DFT results

1. wurtzite AlN (P63mc), Ca on Al's site next to Zr on Al's site, charge -1, spin 1/2, about Cs symmetry, nucleus: Al with 4 N at 1.87 to 1.92 Å, 3.0 Å from the atom with the most spin: HSE06 (remark: the isotropic part lacks core polarization) principal ²⁷Al hyperfine value (smallest in size) 32.2 MHz, principal ²⁷Al hyperfine value (middle in size) 32.9 MHz, principal ²⁷Al hyperfine value (largest in size) 34.4 MHz
2. α-Al₂O₃ (R3̄c), Nb-on-Al substitution, charge -1, spin 3/2, about C3 symmetry, nucleus: Al with 6 O at 1.79 to 2.01 Å, 3.24 Å from the atom with the most spin, mean of 3 alike: HSE06 (remark: the isotropic part lacks core polarization) principal ²⁷Al hyperfine value (smallest in size) 3.78 MHz, principal ²⁷Al hyperfine value (middle in size) 4.27 MHz, principal ²⁷Al hyperfine value (largest in size) 5.53 MHz